DFT results

Task: estimate the r2SCAN+U result for orthorhombic Fe$_{3}$O$_{4}$ (Imma, #74).
Answer: J$_{s}$ 0.62 T
When Fe3O4 (spinel, Fd-3m) is measured, the saturation magnetisation is 0.6 T (298 K).

Q: What does r2SCAN meta-GGA give for hexagonal MnPdAs (P$\bar{6}$2m, #189) (remark: the magnetic order is undecided)?
A: The J$_{s}$ is 0.98 T, the absolute spin polarisation at the Fermi level is 75 % and the E(lowest non-FM order) − E(FM) is 4 meV per magnetic atom.

Q: What does r2SCAN+U give for cubic Rb$_{2}$LiCoF$_{6}$ (Fm$\bar{3}$m, #225)?
A: The J$_{s}$ is 0.00 T and the E(lowest non-FM order) − E(FM) is -1 meV per magnetic atom.

Q: What does r2SCAN meta-GGA give for hexagonal TiFeSi (P$\bar{6}$2m, #189)?
A: The J$_{s}$ is 0.14 T and the absolute spin polarisation at the Fermi level is 29 %.